Computed values

Na2HgO2 in No. 139 / r2SCAN meta-GGA / electronic permittivity: 3.45 / ionic permittivity: 2.88 / refractive index: 1.86 / birefringence: 0.185 / reflectance below the gap: 0.090 / electronic polarisability: 8.19 Å³ per formula unit
Ca4Ta2O9 in P-3c1, at 600 K / r2SCAN meta-GGA / lattice thermal conductivity (a): 2.6 W/(m K) / lattice thermal conductivity (b): 2.6 W/(m K) / lattice thermal conductivity (c): 2.7 W/(m K)
Rb2Se2 in No. 189 / r2SCAN+rVV10 and r2SCAN / strongest infrared line: 112 cm-1 / strongest infrared line's intensity: 66.6 km/mol / total infrared intensity: 169 km/mol / highest polar longitudinal frequency: 137 cm-1
ScSb3S6 in No. 11 / HSE06 + spin-orbit coupling / undoped carriers of each sign (900 K): 2.6e+16 per cm³
SrU2S5 in No. 14 / r2SCAN meta-GGA / volume: 23.0 Å³/atom
Sr2YbMoO6 in No. 14 / r2SCAN+U / volume: 13.7 Å³/atom
BiScWO6 in P-31c / r2SCAN meta-GGA (remark: has imaginary modes) / electronic permittivity: 5.84 / refractive index: 2.42 / birefringence: 0.047 / reflectance below the gap: 0.172 / electronic polarisability: 17.6 Å³ per formula unit / highest polar longitudinal frequency: 717 cm-1
Sr9Cu2Zn4O14 in C2/m / r2SCAN meta-GGA / percent change of axes for 1 percent of volume (a): 0.27 / percent change of axes for 1 percent of volume (b): 0.30 / percent change of axes for 1 percent of volume (c): 0.43
NaB3H8 in No. 31 / r2SCAN+rVV10 and r2SCAN / electron Frohlich coupling: 7.62 / mean longitudinal polar phonon: 25 meV
Ta4NbRh in No. 65 / PBEsol + spin-orbit coupling / resistivity at 300 K (a): 10 μΩ cm / resistivity at 300 K (b): 22 μΩ cm / resistivity at 300 K (c): 11 μΩ cm
MnTi2SbO8 in Cmmm, at 300 K / r2SCAN+U / cubic forces at classical thermal displacements percent of harmonic: 14 / four phonon percent of heat carrying phonons scattering: 6 / tunnelling percent of conductivity: 6
alpha-KYW2O8, at a temperature of 600 K / r2SCAN meta-GGA / lattice thermal conductivity: 1.6 W/(m K) / isotopically pure lattice thermal conductivity: 1.6 W/(m K) / lattice thermal conductivity in 100 nm grains: 1.5 W/(m K) / lattice thermal diffusivity: 0.55 mm²/s / isochoric heat capacity: 2.88 MJ/(m³ K) / heat capacity weighted anharmonic linewidth percent of frequency: 4.5